Relaxed structures from a DFT study of the aqueous equilibrium [Ag(C2H2N3)(H2O)] + C2H2N3⁻ ⇌ [Ag(C2H2N3)2]⁻ + H2O; ligand, in any protonation state: 1,2,4-triazole

They can include metastable forms and fragments. Learned potentials proposed many of the starting structures.

A dissolved species (1 Ag, 4 C, 4 H and 6 N atoms, charge -1, singlet), relaxed in B3LYP-D4 in a continuum of water:
15
pbc="F F F"
Ag 0.042 0.015 0.007
C -0.155 3.222 -2.62
N -1.318 3.522 -1.991
C -1.405 2.544 -1.078
N -0.365 1.7 -1.141
N 0.453 2.139 -2.146
H 0.257 3.809 -3.443
H -2.216 2.427 -0.358
C 1.168 -2.892 2.748
N 0.579 -3.766 1.894
C 0.145 -2.956 0.917
N 0.447 -1.671 1.155
N 1.114 -1.625 2.348
H 1.647 -3.188 3.683
H -0.392 -3.28 0.025

A dissolved species (1 Ag, 4 C, 4 H and 6 N atoms, charge -1, singlet), relaxed in B3LYP-D4 in a continuum of water:
15
pbc="F F F"
Ag -0.003 -0.002 -0.002
C 1.527 -3.839 0.394
N 1.202 -3.715 1.705
C 0.673 -2.483 1.75
N 0.674 -1.89 0.547
N 1.229 -2.771 -0.339
H 1.992 -4.729 -0.033
H 0.283 -1.999 2.645
C -1.551 3.828 -0.399
N -1.182 3.724 -1.7
C -0.643 2.497 -1.743
N -0.678 1.888 -0.549
N -1.268 2.753 0.33
H -2.035 4.71 0.025
H -0.22 2.027 -2.632

A dissolved species (1 Ag, 4 C, 4 H and 6 N atoms, charge -1, singlet), relaxed in B3LYP-D4 in a continuum of water:
15
pbc="F F F"
Ag 0.131 -0.061 -0.02
C 2.202 -2.267 -0.776
N 1.851 -1.235 0.036
C 2.902 -1.159 0.894
N 3.828 -2.07 0.635
N 3.375 -2.788 -0.446
H 1.585 -2.622 -1.602
H 2.97 -0.43 1.702
C -2.891 2.745 -0.497
N -3.65 1.886 0.228
C -2.792 0.884 0.469
N -1.586 1.113 -0.071
N -1.646 2.324 -0.702
H -3.256 3.698 -0.883
H -3.022 -0.019 1.034

A dissolved species (1 Ag, 4 C, 4 H and 6 N atoms, charge -1, singlet), relaxed in B3LYP-D4 in a continuum of water:
15
pbc="F F F"
Ag -0.104 -0.043 0.093
C 3.666 -0.007 -1.644
N 3.148 0.924 -2.484
C 1.886 1.03 -2.045
N 1.644 0.219 -1.005
N 2.802 -0.459 -0.74
H 4.696 -0.362 -1.694
H 1.127 1.69 -2.466
C -2.022 -0.904 2.396
N -1.857 -0.302 1.189
C -3.12 0.087 0.874
N -3.996 -0.248 1.81
N -3.285 -0.889 2.795
H -1.205 -1.348 2.967
H -3.378 0.613 -0.046

A dissolved species with 12 outer waters (1 Ag, 4 C, 28 H, 6 N and 12 O atoms, charge -1, singlet), relaxed in B3LYP-D4 in a continuum of water:
51
pbc="F F F"
Ag -1.808 0.552 -0.932
C -1.645 4.512 -2.167
N -2.953 4.365 -2.467
C -3.19 3.078 -2.159
N -2.095 2.469 -1.7
N -1.09 3.396 -1.702
H -1.087 5.441 -2.291
H -4.151 2.576 -2.264
C -0.364 -2.757 1.085
N -1.582 -3.31 0.899
C -2.234 -2.375 0.184
N -1.465 -1.312 -0.057
N -0.254 -1.555 0.527
H 0.448 -3.232 1.632
H -3.264 -2.457 -0.162
O 2.892 1.774 -0.748
H 3.84 1.814 -0.555
H 2.634 0.814 -0.718
O 2.551 -0.873 3.002
H 2.977 -1.264 2.204
H 1.898 -0.22 2.659
O 1.043 -2.743 4.319
H 1.398 -2.754 5.219
H 1.604 -2.085 3.831
O 0.731 2.983 0.492
H 1.558 2.655 0.074
H 0.118 3.14 -0.263
O 0.451 0.728 2.101
H 0.201 -0.015 1.508
H 0.503 1.52 1.516
O 1.281 2.393 -2.953
H 0.493 2.768 -2.494
H 1.946 2.281 -2.24
O -1.884 -5.651 2.274
H -1.888 -4.804 1.739
H -2.578 -5.532 2.94
O 3.782 -1.98 0.742
H 3.671 -2.943 0.714
H 3.199 -1.636 0.024
O 1.977 -0.76 -0.906
H 1.186 -0.975 -0.344
H 1.623 -0.703 -1.826
O 0.865 -0.275 -3.39
H -0.084 -0.463 -3.319
H 0.939 0.709 -3.286
O -4.726 6.245 -3.428
H -4.077 5.558 -3.101
H -4.662 6.204 -4.394
O 0.691 -5.392 3.427
H -0.217 -5.459 3.058
H 0.797 -4.453 3.693

A dissolved species with 12 outer waters (1 Ag, 4 C, 28 H, 6 N and 12 O atoms, charge -1, singlet), relaxed in B3LYP-D4 in a continuum of water:
51
pbc="F F F"
Ag 2.871 0.328 -1.549
C 6.256 0.009 -3.936
N 5.89 1.212 -4.437
C 4.769 1.493 -3.752
N 4.464 0.524 -2.884
N 5.425 -0.437 -3.002
H 7.139 -0.544 -4.258
H 4.169 2.394 -3.874
C 1.267 -0.551 0.976
N 1.279 0.108 -0.212
C 0.013 0.574 -0.321
N -0.73 0.228 0.723
N 0.081 -0.497 1.556
H 2.133 -1.058 1.399
H -0.355 1.159 -1.163
O -6.162 1.754 1.081
H -5.965 1.207 0.286
H -5.471 2.456 1.065
O -4.004 3.538 1.035
H -4.091 4.345 1.565
H -3.369 2.964 1.538
O -4.562 -0.034 2.528
H -4.161 -0.42 1.711
H -5.247 0.581 2.179
O -3.292 -2.182 3.906
H -2.384 -1.796 4.001
H -3.846 -1.434 3.607
O -2.422 1.782 2.411
H -3.156 1.153 2.599
H -1.855 1.288 1.771
O -3.246 -1.026 0.305
H -2.387 -0.553 0.432
H -3.098 -1.948 0.627
O 7.176 2.727 -6.34
H 6.694 2.167 -5.666
H 6.852 2.415 -7.198
O 4.994 -0.951 1.128
H 4.678 -0.074 0.862
H 5.001 -1.475 0.29
O -5.414 0.049 -1.005
H -4.603 -0.354 -0.612
H -5.112 0.489 -1.813
O 5.101 -2.444 -1.194
H 4.238 -2.834 -1.399
H 5.252 -1.754 -1.909
O -0.76 -1.149 4.07
H -0.431 -0.946 3.142
H -0.143 -1.809 4.42
O -2.863 -3.464 1.522
H -3.555 -4.124 1.367
H -3.057 -3.088 2.42

A dissolved species with 12 outer waters (1 Ag, 4 C, 32 H, 6 N and 14 O atoms, charge -1, singlet), relaxed in B3LYP-D4 in a continuum of water:
57
pbc="F F F"
Ag -1.814 -0.534 -1.206
C 1.512 -1.09 -3.647
N 0.622 -1.308 -4.64
C -0.563 -1.178 -4.017
N -0.414 -0.899 -2.722
N 0.931 -0.842 -2.478
H 2.595 -1.116 -3.777
H -1.535 -1.285 -4.498
C -3.845 0.047 2.384
N -4.965 -0.131 1.651
C -4.487 -0.289 0.404
N -3.156 -0.208 0.368
N -2.735 0.01 1.651
H -3.836 0.214 3.461
H -5.097 -0.464 -0.481
O -0.059 -0.759 1.606
O 1.041 0.923 -0.309
H 0.444 -0.623 2.44
H -0.996 -0.49 1.773
H 1.159 0.317 -1.081
H 0.657 0.357 0.404
O -1.202 2.497 2.093
H -1.656 1.63 2.026
H -1.061 2.757 1.151
O 1.27 2.38 3.217
H 1.286 3.004 3.958
H 0.349 2.424 2.841
O -0.743 2.939 -0.604
H -0.24 3.737 -0.82
H -0.074 2.206 -0.595
O 1.508 -2.349 -0.022
H 1.43 -1.875 -0.877
H 0.832 -1.911 0.542
O 2.404 -1 6.221
H 2.2 -0.741 5.289
H 3.36 -0.869 6.308
O -1.693 -2.255 -8.056
H -0.754 -2.083 -7.798
H -2.094 -1.376 -8.123
O 2.865 2.533 0.932
H 2.26 1.967 0.395
H 2.405 2.576 1.8
O 4.965 0.817 1.046
H 5.352 0.806 0.158
H 4.237 1.492 1.003
O 3.468 -1.38 1.795
H 2.876 -1.676 1.068
H 4.012 -0.643 1.43
O -7.585 -0.142 2.506
H -7.784 -1.057 2.752
H -6.633 -0.161 2.199
O 0.924 -1.879 -7.284
H 1.323 -1.101 -7.702
H 0.855 -1.646 -6.307
O 1.754 -0.309 3.645
H 2.432 -0.632 2.997
H 1.692 0.669 3.53
